α-alumina, V_{O}-V_{O} associate, spin magnetic moments of 1 and 0 μB in charge states +1 and 0, respectively by HISS (remark: such values missed their lab check) → reorganisation energy λ for q = +1, starting at the q = 0 equilibrium geometry 1.25 eV, Huang–Rhys factor S for relaxation in charge state +1 from the geometry of charge state 0 20, effective vibrational quantum ħΩ at charge +1 along the generalized coordinate Q between charge states +1 and 0 54 meV, reorganisation energy λ for q = 0, starting at the q = +1 equilibrium geometry 1.21 eV, Huang–Rhys factor S for relaxation in charge state 0 from the geometry of charge state +1 19, effective vibrational quantum ħΩ at charge 0 along the generalized coordinate Q between charge states +1 and 0 52 meV
single H atom inserted into amorphous Ti47N33O20, cell-averaged, highest barrier point of the easiest cell-spanning diffusion path by r²SCAN (remark: a learned potential made the glass) → d_min(H–host) 1.63 angstrom, Nc of H 3.3
reaction HI* + O* → OH* + I* on Al/Cu-terminated θ-CuAl2(101) by harmonic transition-state theory on optB88-vdW//rev-vdW-DF2 (remark: the same calculation in rev-vdW-DF2 missed its lab check on barriers) → lg(kf/s⁻¹) at 200 °C, site-normalised, unit coverages 10.4, lg(kf/s⁻¹) at 300 °C, site-normalised, unit coverages 10.6, lg(kf/s⁻¹) at 400 °C, site-normalised, unit coverages 10.8, log10 of the reverse reaction rate per site in s⁻¹ at unit coverages and 300 °C 4.7
amorphous gallium-zinc oxide (1:2 Ga:Zn), O atom (of a hydroxyl; neighbours Ga at 1.92 Å (which has 4 O), Zn at 2.08 Å (4 O), Zn at 2.22 Å (5 O); H at 0.970 Å; 0.97 Å from the defect) at interstitial H (charge +1; as a hydroxyl; nearest metals Ga at 2.4 Å, Zn at 2.5 Å, Zn at 2.6 Å, Ga at 2.8 Å and Zn at 3.1 Å), convolved with a 1 eV broadening function, energies calibrated on the observed peak of ZnO by LAK with a full core hole on r2SCAN geometries (remark: not checked against measurements; a learned potential made the glass) → X-ray absorption cross section at the single peak of the oxygen K edge 1.56 Mb